Calculated properties

β-Si3N4(0001) with a mixed termination of Si-H at 6.0 nm⁻² and NH at 6.0 nm⁻², (cyclopentadienyl)tris(dimethylamido)hafnium adsorbed, simulation cell cross-section 1.50 nm² by r²SCAN+rVV10 => shortest distance from the molecule's H to the surface's Si 2.87 Å, adsorbate net charge from Bader analysis 0.00 e
clean W(110), reaction Mo(cht)(CO)3 → C10H7MoO3* + H* (by C-H scission; Mo(cht)(CO)3 = tricarbonyl(cycloheptatriene)molybdenum) at a full inhibitor layer of aniline (bound by aniline → C6H6N* + ½ H2; 2.7 per nm²), less one molecule per cell,, 1.48 nm² supercell, gas pressure 10 Pa by transition-state theory on rev-vdW-DF2//r²SCAN+rVV10 (remark: not checked against measurements; with estimated vibrations) => Arrhenius activation energy of the surface reaction starting from the adsorbed state at 250 °C 0.45 eV, log10(k/s⁻¹) from the adsorbed state at 250 °C 8.7, common logarithm of the rate coefficient for the reverse process (per second) at 250 °C 3.8, log10 of the reactive sticking coefficient at 250 °C -0.3
clean Cu(111), reaction Ru(tmm)(CO)3 → Ru(tmm)(CO)2* + CO* (Ru(tmm)(CO)3 = tricarbonyl(trimethylenemethane)ruthenium) at a full inhibitor layer of butyl(dimethylamino)dimethylsilane (bound by SiMe2(nBu)(NMe2) → SiC8H20N* + ½ H2; 1.3 per nm²), less one molecule per cell,, simulation cell cross-section 1.48 nm² by r²SCAN+rVV10 => Bader partial charge on the reacting Cu atom in the transition-state structure 0.14 e, Bader partial charge on the reacting Ru atom in the transition-state structure 0.61 e, Bader partial charge on the reacting C atom in the transition-state structure 0.74 e
amorphous WO3 with an OH density of 4.1 nm⁻², as a model of native W oxide, tricarbonyl(cycloheptatriene)molybdenum adsorbed, simulation cell cross-section 1.46 nm² by r²SCAN+rVV10 (remark: not checked against measurements; one patch of a glass that a learned potential made) => adsorption energy for molecular (undissociated) adsorption, negative if favorable -0.95 eV
clean Mo(110), reaction MoO2Cl2 → MoO2Cl* + Cl* at a full inhibitor layer of phenylphosphonic acid (bound by PhPO3H2 → PC6H6O3* + ½ H2; 2.0 per nm²), 1.54 nm² supercell, gas pressure 10 Pa by transition-state theory on r²SCAN+rVV10 (remark: not checked against measurements; an unconfirmed saddle; other bonds change too; with estimated vibrations) => Arrhenius activation energy of the surface reaction starting from the adsorbed state at 400 °C 0.98 eV, log10(A / s⁻¹) for the reaction from the adsorbed state at 400 °C 13.2, log10(k/s⁻¹) from the adsorbed state at 400 °C 5.9, common logarithm of the rate coefficient for the reverse process (per second) at 400 °C 10.0, log10(r_fwd / s⁻¹) per site at 400 °C, reverse reaction neglected 4.2
amorphous Al2O3 surface bearing 7.2 OH groups per nm², reaction C8H11O3Si* + H* → C8H12O3Si at a full inhibitor layer of trimethoxy(phenyl)silane (bound by SiPh(OMe)3 + H* → SiC8H11O2* + CH4O; 1.8 per nm²), simulation cell cross-section 1.11 nm² by transition-state theory on HSE06-D3(BJ)//r²SCAN+rVV10 (remark: r2SCAN+rVV10 missed its lab check on layers' densities and losses; one patch of a glass that a learned potential made; the slab has a lower form) => log₁₀ of the net reaction rate per surface site (s⁻¹) at 150 °C, side reactions ignored -4.2, log₁₀ of the net reaction rate per surface site (s⁻¹) at 250 °C, side reactions ignored 0.6, log₁₀ of the net reaction rate per surface site (s⁻¹) at 350 °C, side reactions ignored 3.8, log₁₀ of the net reaction rate per surface site (s⁻¹) at 450 °C, side reactions ignored 6.1
bare C54-TiSi2(001), H2 adsorbed on a full inhibitor layer of acetic acid (bound by AcOH → C2H3O2* + H*; 3.2 per nm²), 1.57 nm² cell by transition-state theory on r²SCAN+rVV10 (remark: this method missed its lab check on layers' densities and losses; the slab has a lower form) => activation energy of non-dissociative desorption at 250 °C (Arrhenius) 0.00 eV, log10 of the desorption prefactor of the molecularly adsorbed species in s⁻¹ at 250 °C 12.9, log10 of the rate constant for non-dissociative desorption in s⁻¹ at 150 °C 12.9, log10 of the rate constant for non-dissociative desorption in s⁻¹ at 250 °C 12.9, log10 of the rate constant for non-dissociative desorption in s⁻¹ at 350 °C 12.9, log10 of the rate constant for non-dissociative desorption in s⁻¹ at 450 °C 12.9
amorphous SiO2 with 4.1 OH per nm², carrying the product of O-H* + Mo(MeCp)(CO)2(NO) → O-Mo(CO)2(NO)* + MeCpH, H2 adsorbed, 1.45 nm² supercell, gas pressure 10 Pa by transition-state theory on HSE06-D3(BJ)//r²SCAN+rVV10 (remark: not checked against measurements; one patch of a glass that a learned potential made; the slab has a lower form) => log10 of the equilibrium fractional coverage by the intact molecule at 250 °C, ignoring reactions -7.7
silicon (100)-(2×1) surface in which every dimer carries one OH group and one hydrogen atom (OH always on the same side of the row), reaction O-H* + Hf(MeCp)2Me(OMe) → O-Hf(MeCp)2(OMe)* + CH4 (Hf(MeCp)2Me(OMe) = methoxo(methyl)bis(methylcyclopentadienyl)hafnium), simulation cell cross-section 1.18 nm² by r²SCAN+rVV10 (remark: this method missed its lab check on barriers) => surface reaction barrier starting from the adsorbed state 0.61 eV, energy of the transition state with respect to the separated reactants -0.45 eV
bare TiN(100) slab, reaction TiI4 → TiI3* + I* at a full inhibitor layer of butanethiol (bound by BuSH → C4H9S* + ½ H2; 5.6 per nm²), 1.78 nm² supercell, gas pressure 10 Pa by transition-state theory on r²SCAN+rVV10 (remark: not checked against measurements; from a constrained structure, not a true saddle; its electronic state is in doubt; the inhibitors move aside, over an unknown barrier; the reference layer relaxed to a lower form; with estimated vibrations) => Arrhenius activation energy of the surface reaction starting from the adsorbed state at 400 °C 3.38 eV, log10(A / s⁻¹) for the reaction from the adsorbed state at 400 °C 12.3, log10(k/s⁻¹) from the adsorbed state at 400 °C -13.0, log10 of the reactive sticking coefficient at 400 °C -28.0
clean Ru(0001), reaction Ru(EtCp)2 → C14H17Ru* + H* (by C-H scission; Ru(EtCp)2 = bis(ethylcyclopentadienyl)ruthenium) at a full inhibitor layer of imidazole (bound by imidazole → C3H3N2* + ½ H2; 4.4 per nm²), less one molecule per cell,, simulation cell cross-section 1.57 nm² by r²SCAN+rVV10 => Bader partial charge on the reacting Ru atom in the transition-state structure 0.15 e, Bader partial charge on the reacting C atom in the transition-state structure -0.26 e, Bader partial charge on the reacting H atom in the transition-state structure -0.06 e
amorphous MoO3 with 4.1 × 10¹⁴ OH/cm² (model of Mo native oxide), H2O adsorbed on a full inhibitor layer of 3-hexyne (bound by hexyne + H* → C6H11*; 2.7 per nm²), simulation cell cross-section 1.46 nm² by HSE06-D3(BJ)//r²SCAN+rVV10 (remark: r2SCAN+rVV10 missed its lab check on layers' densities and losses; one patch of a glass that a learned potential made) => adsorption energy for molecular (undissociated) adsorption, negative if favorable -0.75 eV
θ-TaN(0001), with a full layer of NH in the places of the next N, reaction N-H* + MoO2Cl2 → N-MoOCl2(OH)*, 0.89 nm² cell by r²SCAN+rVV10 (remark: this method missed its lab check on barriers) => energy of the transition state with respect to the separated reactants -0.02 eV
amorphous HfO2 surface bearing 6.7 OH groups per nm², HfCl4 adsorbed on a full inhibitor layer of p-toluidine (bound by toluidine + OH* → C7H8N* + H2O; 4.2 per nm²), simulation cell cross-section 1.19 nm² by transition-state theory on HSE06-D3(BJ)//r²SCAN+rVV10 (remark: not checked against measurements; one patch of a glass that a learned potential made; with estimated vibrations) => log10 of the rate constant for non-dissociative desorption in s⁻¹ at 150 °C 11.9, log10 of the rate constant for non-dissociative desorption in s⁻¹ at 250 °C 12.8
wurtzite-phase ZnO(0001) hydroxylated to a coverage of 5.6 bridge-bonded OH per nm², reaction Ru(dmbd)(CO)3 → RuC9H10O3* (in which the surface's O-H bond parts; Ru(dmbd)(CO)3 = tricarbonyl(2,3-dimethylbutadiene)ruthenium), simulation cell cross-section 1.08 nm² by r²SCAN+rVV10 (remark: this method missed its lab check on barriers; a lower, reacted state exists; the polar slab has an unscreened field) => surface reaction barrier starting from the adsorbed state 0.55 eV
dimerized Ge(100)-(2×1) surface saturated with one H atom per dimer atom, reaction aniline → NHPh* + H* (by N-H scission), 1.28 nm² supercell, gas pressure 10 Pa by transition-state theory on optB88-vdW//r²SCAN+rVV10 (remark: r2SCAN+rVV10 missed its lab check on sticking probabilities) => Arrhenius activation energy of the surface reaction starting from the adsorbed state at 250 °C 0.98 eV, log10(k/s⁻¹) from the adsorbed state at 250 °C 2.0, common logarithm of the rate coefficient for the reverse process (per second) at 250 °C 6.4, log10(r_fwd / s⁻¹) per site at 250 °C, reverse reaction neglected -6.1